Computed values

crystal  space group  system  functional  result
ScTa2Ga4  I4/mmm  (101)-oriented surface, 4.2 Å film  r2SCAN-L  E_vac − EF 4.55 eV
PbF3  -  (001) slab, about 9 Å thick, with Br for the outermost F  HSE06  ionization potential (IP) 8.22 eV